Relaxed structures from a DFT study of the aqueous cleavage of the Si-N bond of Si(NHSiH3)(OH)2-NHSiH3 (a cluster model of silicon nitride) by water (helped by NH3); 3 further explicit waters

They can include metastable forms and fragments. Learned potentials proposed many of the starting structures.

The reactants' complex (21 H, 3 N, 6 O and 3 Si atoms, singlet), relaxed in B3LYP-D4 in a continuum of water:
33
pbc="F F F"
O 0.472 0.185 0.043
Si -0.484 -0.963 0.641
O -0.23 -1.177 2.266
N -0.191 -2.402 -0.277
Si 0.857 -2.585 -1.634
N -2.181 -0.655 0.516
Si -3.22 -1.138 -0.772
O 3.047 0.051 0.529
N 0.399 2.599 1.166
O 2.43 -0.963 2.985
O -1.013 3.749 -1.036
O -0.266 1.397 -2.183
H 2.071 0.087 0.279
H 0.706 -1.105 2.57
H -0.68 -3.248 0.016
H 2.286 -2.326 -1.309
H 0.503 -1.674 -2.754
H 0.741 -3.986 -2.115
H -2.6 -0.055 1.227
H -4.516 -0.429 -0.615
H -3.494 -2.601 -0.787
H -2.654 -0.798 -2.106
H 3.428 -0.631 -0.045
H -0.116 2.601 2.052
H -0.095 3.194 0.469
H 0.449 1.598 0.766
H 1.342 2.965 1.33
H 2.765 -0.582 2.132
H 2.595 -0.277 3.649
H -0.783 2.929 -1.548
H -0.595 4.477 -1.521
H -0.982 0.874 -2.575
H 0.009 0.887 -1.359

The products' complex (21 H, 3 N, 6 O and 3 Si atoms, singlet), relaxed in B3LYP-D4 in a continuum of water:
33
pbc="F F F"
O -1.051 0.694 2.018
Si -1.705 0.63 0.503
O -3.065 1.594 0.558
N -2.271 -0.989 0.301
Si -2.43 -2.226 1.494
N 1.654 0.046 2.069
Si 1.99 -1.56 1.487
O 1.711 2.024 -0.249
N 0.392 -0.713 -2.26
O -1.443 2.859 -2.505
O 3.05 0.248 -1.821
O -0.71 1.094 -0.659
H -0.092 0.425 2.093
H -2.916 2.549 0.491
H -2.598 -1.242 -0.632
H -2.994 -3.43 0.833
H -1.131 -2.596 2.114
H -3.335 -1.836 2.61
H 1.9 0.812 1.432
H 3.391 -1.758 1.019
H 1.728 -2.504 2.598
H 1.088 -1.849 0.349
H 1.738 2.956 -0.508
H 0.758 1.724 -0.385
H 0.19 -1.669 -1.953
H 1.415 -0.532 -2.189
H 0.087 -0.602 -3.232
H -1.205 2.189 -1.801
H -2.389 2.726 -2.661
H 3.669 -0.257 -1.273
H 2.659 0.931 -1.217
H 2.029 0.263 2.995
H -0.114 -0.006 -1.62

An intermediate (21 H, 3 N, 6 O and 3 Si atoms, singlet), relaxed in B3LYP-D4 in a continuum of water:
33
pbc="F F F"
O -0.964 -1.658 0.76
Si 0.253 -0.862 -0.323
O -0.968 -0.037 -1.17
N 0.83 -2.402 -0.927
Si 1.877 -2.658 -2.267
N 0.911 -0.125 1.15
Si 0.865 -0.901 2.699
O -1.292 3.415 -0.96
N -1.173 1.961 1.46
O 0.949 2.495 -2.194
O -3 -0.203 1.71
O 1.413 0.019 -1.374
H -1.319 -2.494 0.43
H -1.849 -0.275 -0.856
H 0.468 -3.25 -0.494
H 3.257 -2.133 -2.074
H 1.999 -4.132 -2.454
H 1.378 -2.096 -3.551
H 1.729 0.468 1.013
H 1.144 -2.36 2.673
H 1.937 -0.269 3.521
H -0.411 -0.684 3.427
H -1.183 4.373 -0.866
H -1.999 1.333 1.563
H -1.256 2.543 0.594
H -1.086 2.565 2.282
H -0.336 1.338 1.379
H 0.854 2.447 -3.156
H -0.48 3.107 -1.442
H -3.712 -0.26 1.057
H -2.274 -0.794 1.358
H 1.109 1.55 -1.897
H 2.33 -0.021 -1.071

An intermediate (21 H, 3 N, 6 O and 3 Si atoms, singlet), relaxed in B3LYP-D4 in a continuum of water:
33
pbc="F F F"
O -0.125 -0.238 -0.632
Si -0.014 -0.237 1.038
O 0.439 -1.664 1.803
N 0.128 1.281 1.854
Si -1.209 2.138 2.533
N 2.142 -0.143 0.778
Si 2.906 -1.661 0.226
O -3.598 -0.101 -0.796
N 1.812 0.151 -2.475
O -1.706 1.819 -1.626
O -1.801 -1.978 -1.907
O -1.685 -0.422 1.343
H 0.67 -0.106 -1.245
H -0.328 -2.181 2.091
H 1.028 1.749 1.933
H -0.661 3.418 3.063
H -2.265 2.485 1.546
H -1.866 1.44 3.669
H 2.375 0.651 0.174
H 4.102 -1.32 -0.583
H 1.968 -2.435 -0.608
H 3.32 -2.424 1.421
H -3.148 -0.85 -1.245
H -3.113 0.683 -1.132
H 2.163 -0.706 -2.909
H 2.509 0.102 1.703
H 2.631 0.729 -2.267
H -1.646 2.558 -1.002
H -1.091 1.138 -1.266
H -1.138 -1.417 -1.435
H -1.766 -2.837 -1.461
H 1.29 0.647 -3.201
H -2.321 -0.265 0.617
